Calculated properties

* free-standing ZrO2 slab (parent phase: polar orthorhombic Pca21, orientation: (010), cation layers: 6), P ∥ c, 1 HCl(ads) per face, 27 Å² cell: PBEsol on r²SCAN+rVV10 geometries (remark: not checked against measurements; sensitive to the arrangement of H) size of the vacuum-level shift from one face to the other 0.00 eV